Simulation summary

amorphous InGaZnO4 (a-InGaZnO4), O atom (bonded to 3 In, 1 Ga and 1 Zn; 2.63 Å from the defect) at interstitial H (charge -1; as H on metal; nearest metals Zn at 1.7 Å, In at 1.9 Å, Zn at 2.4 Å, In at 3.1 Å and Ga at 3.5 Å) by HSE06 on r²SCAN geometries (remark: such values missed their lab check; a learned potential made the glass; usually not the lowest form at this charge) => C_Q(¹⁷O) -1.28 MHz